Calculations on Hf solute atom in the [001]-tilt Σ5 (310) symmetric grain boundary of bcc Mo (solute at the Mo site with the most free volume, 1 atom per 0.78 nm²) with r2SCAN (remark: this method missed its lab check) yield an energy of the segregated solute minus that of the solute on a substitutional site in bulk Mo of -0.30 eV.